1. ZrTiSi4 [Pmma], (100) surface, 3.6 Å film: r²SCAN average nearest-neighbor distance ⟨dNN⟩ 2.522 Å, vertical distance between the film's topmost and bottommost nuclei 2.582 Å, minimum atomic pair distance r_min 2.372 Å
2. chalcopyrite MgSiP2 [I-42d], Ni substituting for Mg, 1 in 8: GGA-PBEsol computed HOMO-LUMO gap 0.143 eV